Calculated properties

When Ta3V3N10 [Amm2] is calculated with r²SCAN, the hole mass (harmonic mean over directions) is 0.456 m_e.
We ran r2SCAN-L on a Nb-for-Ta substitution (NbTa) in Ba3LaTa2O9 [P-3m1] (1 in 6) (remark: doubtful: it includes the strain energy of another functional's geometry) and found that its substitution energy is 0.2 eV.
When PdNiGe [P4/nmm] is calculated with rev-vdW-DF2, the density of states within about 0.4 eV of the Fermi level is 0.229 states/eV per atom.
When BaVN3 [Cmcm] is calculated with PET-OMat-S (machine-learned potential) (remark: without LO-TO splitting), the highest zone-center phonon frequency is 1211 cm⁻¹.
We ran HSE on a Cl-for-F substitution (ClF) (site 1 of 2) in Cd4OF6 [P4_2/nmc] (1 in 24) and found that its substitution energy is 2.6 eV.
When a (110) slab of V3W5 [P4/mmm] (10.9 Å film) is calculated with HSE, the work function is 5.0 eV.
When a two-dimensional crystal of Cu2ZrS3 [P2_1/m] (2 layers) is calculated with HSE06+D3 (remark: doubtful: the cells may differ in a second way, such as a distortion that only some of them made, so their differences needn't come from the stated change), the mean distance to the nearest neighbour is 2.326 Å, the height between the outermost atoms is 8.502 Å and the mean spacing of the layers is 5.259 Å.
When Ba2CuF6 [Cmce] is calculated with r2SCAN0, the net magnetic moment is 0.1 μB per atom.
When a neutral Sc vacancy in LaSc2Ga2 [I4/mmm] (25-atom cell) is calculated with r²SCAN, the mean outward shift of the defect site's first shell of neighbours is -0.056 Å and the largest shift of a host atom is 0.259 Å.
When a Hf-for-Y substitution (HfY) in MgYAg6 [C2/m] (1 in 4) is calculated with rev-vdW-DF2, the density of states within about 0.4 eV of the Fermi level is 0.369 states/eV per atom.
When a Ba-for-La substitution (BaLa) in MgLa2Si2 [P4/mbm] (1 in 12) is calculated with WC, the density of states within about 0.4 eV of the Fermi level is 0.496 states/eV per atom.
We ran GGA-PBEsol on Be2HgZnSeTe3 [Pmm2] and found that its hole mass (harmonic mean over directions) is 0.216 m_e, its shear modulus (Hill average) is 27.07 GPa, its Young's modulus (Hill average) is 69.85 GPa, its highest zone-centre vibration of the computed cell is 473.9 cm⁻¹, its energy of mixing from Hg3ZnSeTe3 and Be3ZnSeTe3 in the Pmm2 structure is 24.58 meV/atom and its Poisson's ratio (Hill average) is 0.290.
When a neutral Zn vacancy in Hf5Zn [P4/mmm] (24-atom cell) is calculated with r²SCAN, the mean outward shift of the defect site's first shell of neighbours is -0.051 Å and the largest shift of a host atom is 0.077 Å.
We ran r²SCAN on the neutral Pd vacancy (VPd) (site 2 of 2) in Pd6InSb [P4/mmm] (32-atom cell) and found that its density of states within about 0.4 eV of the Fermi level is 0.403 states/eV per atom.
We ran PET-OMAD-S (machine-learned potential) on chalcopyrite MgSnAs2 [I-42d] and found that its shear modulus (Hill average) is 20.44 GPa, its Young's modulus (Hill average) is 53.81 GPa, its elastic constant C11 is 65.92 GPa, its elastic constant C12 is 40.10 GPa, its elastic constant C13 is 40.43 GPa and its elastic constant C33 is 65.82 GPa.
When iridium disulphide (IrS2) [Pa-3] is calculated with revTPSS, the density of states within about 0.4 eV of the Fermi level is 0.667 states/eV per atom.